First-principles data

compound, system, method, remark, alloy formation energy referenced to the corresponding MoSe2 and WSe2 sheets [meV per atom]
WMoSe4, two-dimensional (2D) nanosheet, WC, doubtful: it includes the strain energy of another functional's geometry, -1.270
W3MoSe8, two-dimensional (2D) nanosheet, WC, doubtful: it includes the strain energy of another functional's geometry, -0.928
WMo3Se8, two-dimensional (2D) nanosheet, PET-MAD-S 1.6+D3(BJ) (machine-learned potential), doubtful: the cell and its end members may not have kept one structure, -0.675